compound  case  theory  remark  relative potential energy (reference: substrate at rest, projectile far from the surface) [eV]
fluorinated monoclinic HfO2(-111), with 18.3 F per nm²  one impact of a neutral 75 eV Ar atom, incident along the normal, aimed at a point 0.1 Å from the highest atom, which is F, on a line that passes 0.08 Å from F 1.8 Å above the top and 0.69 Å from Hf at the top, slab at 0 K, at the moment of the greatest force on the projectile  r2SCAN  not checked against measurements; one trajectory, not a mean  32.49